DFT results

optPBE-vdW gives Cd4S2SeTe (space group C2/m) a formation energy per atom of -0.49 eV/atom. r²SCAN+SOC gives cubic TiAgCu$_{4}$ (space group F-43m) a formation energy per atom of -0.04 eV/atom. PET-OMAD-S (machine-learned potential) gives ZrPtSi (space group Pnma) a formation energy per atom of -1.24 eV/atom. AM05 gives CaIn3Zn (space group I4mm) a formation energy per atom of -0.25 eV/atom. optPBE-vdW gives trigonal H$_{2}$P$_{2}$ZrO$_{6}$ (space group P-3) a formation energy per atom of -2.27 eV/atom. WC predicts that L12 TaIr$_{3}$ (space group Pm-3m) has a formation energy per atom of -0.69 eV/atom. DFT-r2SCAN gives monoclinic CsRb$_{3}$K$_{2}$Tl$_{2}$Te$_{4}$ (space group Pm) a formation energy per atom of -0.97 eV/atom. MACE-MPA-0 (machine-learned potential) predicts that orthorhombic YPtNi (space group Imma) has a formation energy per atom of -0.85 eV/atom. DFT (LDA) gives tetragonal SrMgAg (space group P4/nmm) a formation energy per atom of -0.24 eV/atom. r²SCAN+SOC gives tetragonal CaAg$_{2}$Se$_{4}$ (space group I4$_{1}$/a) a formation energy per atom of -0.60 eV/atom. DFT-PBEsol gives triclinic In$_{4}$S$_{2}$Te$_{3}$Se (space group P1) a formation energy per atom of -0.37 eV/atom. PET-OMAD-S (machine-learned potential) gives half-Heusler LuPtBi (space group F-43m) a formation energy per atom of -0.96 eV/atom.